With r2SCAN+U, we obtain for CuCdZnF6 (space group C2/c, No. 15) a ΔEf of -2.30 eV per atom.
With r2SCAN+rVV10 shifted to the HSE06 gap, we obtain for KRhTe2 (space group P-3m1, No. 164) a calculated absorption threshold measured from the band-gap energy of 0.58 eV, a direct absorption onset at α = 10 μm⁻¹ of 1.73 eV, a direct optical absorption coefficient α at λ = 589 nm of 61 per μm and an ideal solar cell efficiency η (thickness L = 0.5 μm, direct absorption) of 16.5 %.
Calculations on CsBi3Se5 (space group Pnma) with r2SCAN+rVV10 yield a CBM effective mass of 0.25 mₑ.
Calculations on Tl2Te3O7 (space group P-1, No. 2) with r2SCAN shifted to the HSE06 gap yield a n at 589 nm along the indicatrix axis 33° from the crystallographic c axis of 2.14, a n(589 nm) at 65° from the b axis of 2.27 and an index of refraction at 24° to the a-axis for a wavelength of 589 nm of 2.36.